First-principles data

- rhombohedral W<sub>2</sub>Co<sub>3</sub>Ni<sub>3</sub> (R32, rhombohedral): r²SCAN (remark: doubtful: the reference from which the result counts may be unsound) ΔH<sub>f</sub> 0.11 eV per atom
- monoclinic Sn<sub>3</sub>Pt<sub>2</sub>S<sub>10</sub> (C2/m, monoclinic): rVV10 ΔH<sub>f</sub> -0.49 eV per atom
- monoclinic MgGa<sub>2</sub>Se<sub>2</sub>Te<sub>2</sub> (C2, monoclinic): MS2 (remark: doubtful: it includes the strain energy of another functional's geometry) ΔH<sub>f</sub> -0.66 eV per atom
- trigonal Mg<sub>6</sub>SeS<sub>2</sub>Te<sub>3</sub> (P31m, trigonal): r2SCAN-L ΔH<sub>f</sub> -1.22 eV per atom
- rhombohedral Co<sub>2</sub>NiAl<sub>4</sub> (R3m, rhombohedral): HSE06 (remark: doubtful: it includes the strain energy of another functional's geometry) ΔH<sub>f</sub> -0.28 eV per atom
- CoCu7 (P21/m): r²SCAN (remark: doubtful) ΔH<sub>f</sub> 0.07 eV per atom
- orthorhombic U<sub>4</sub>SbPN<sub>4</sub> (Cmmm, orthorhombic): SevenNet-l3i5 (machine-learned potential) ΔH<sub>f</sub> -1.25 eV per atom
- monoclinic PdPtPTe<sub>3</sub> (C2/m, monoclinic): MACE-MPA-0 (machine-learned potential) ΔH<sub>f</sub> -0.27 eV per atom
- LaRhGe2 (Cmcm): r²SCAN ΔH<sub>f</sub> -0.93 eV per atom
- ZrMoWO8 (Cm): rSCAN (remark: doubtful: it includes the strain energy of another functional's geometry) ΔH<sub>f</sub> -2.62 eV per atom
- orthorhombic Ni<sub>5</sub>Pd<sub>3</sub>Cu<sub>4</sub>Sn<sub>4</sub> (Pmmm, orthorhombic): MACE-MPA-0 (machine-learned potential) ΔH<sub>f</sub> -0.18 eV per atom
- tetragonal MgHgPbSiP<sub>4</sub> (I-4, tetragonal): WC (remark: doubtful: it includes the strain energy of another functional's geometry) ΔH<sub>f</sub> -0.11 eV per atom
- tetragonal Nb<sub>4</sub>GaGe (P4/mcc, tetragonal): PBEsol ΔH<sub>f</sub> -0.37 eV per atom
- Ba3Y4O9 (R3): r²SCAN ΔH<sub>f</sub> -3.52 eV per atom
- rhombohedral Al<sub>2</sub>PbBr<sub>6</sub> (R3, rhombohedral): optPBE-vdW ΔH<sub>f</sub> -1.25 eV per atom
- tetragonal TaCo<sub>5</sub>Al<sub>4</sub> (P4/mmm, tetragonal): BLYP (remark: doubtful: it includes the strain energy of another functional's geometry) ΔH<sub>f</sub> -0.48 eV per atom
- monoclinic BaPdIn (C2/m, monoclinic): TM (remark: doubtful: it includes the strain energy of another functional's geometry) ΔH<sub>f</sub> -0.54 eV per atom
- tetragonal Pt<sub>2</sub>CuGa (I4/mmm, tetragonal): PET-MAD-S 1.6 (machine-learned potential) ΔH<sub>f</sub> -0.55 eV per atom
- fergusonite YNbO<sub>4</sub> (C2/c, monoclinic): SevenNet-0 (machine-learned potential) ΔH<sub>f</sub> -3.13 eV per atom
- tetragonal LaTiPt<sub>2</sub>Zn (I-4m2, tetragonal): r²SCAN ΔH<sub>f</sub> -0.95 eV per atom
- tetragonal Nb<sub>2</sub>Sn (I4/mmm, tetragonal): r²SCAN ΔH<sub>f</sub> -0.20 eV per atom
- tetragonal Sc<sub>3</sub>Ni<sub>2</sub>Ga (P4/mmm, tetragonal): optB86b-vdW (remark: doubtful: it includes the strain energy of another functional's geometry) ΔH<sub>f</sub> -0.57 eV per atom
- tetragonal Os<sub>2</sub>PO<sub>5</sub> (I4<sub>1</sub>/amd, tetragonal): HSE06 (remark: doubtful: it includes the strain energy of another functional's geometry) ΔH<sub>f</sub> -1.07 eV per atom
- trigonal Ti<sub>2</sub>MnF<sub>9</sub> (P-3m1, trigonal): r2SCAN+rVV10 (remark: doubtful: it includes the strain energy of another functional's geometry) ΔH<sub>f</sub> -3.50 eV per atom